PBEsol on HSE06 geometries run on 4H-silicon carbide (space group P63mc), complex formed by Cl incorporated on the C sublattice and vanadium incorporated on the Si sublattice, 4H polytype, charge 0, spin 1, on the quasi-cubic site of C and the quasi-cubic site of Si, about Cs symmetry, nucleus: V with 4 C at 1.98 to 2.46 Å and 1 Cl at 2.35 Å, part of the defect and with the most spin (remark: transition-metal guests' couplings missed their lab check; the orbital term is left out, and may be large) finished: Fermi contact contribution to the ⁵¹V hyperfine coupling = -94.2 MHz, ⁵¹V anisotropic hyperfine coupling constant b (A_∥ = A_iso + 2b) = 35.1 MHz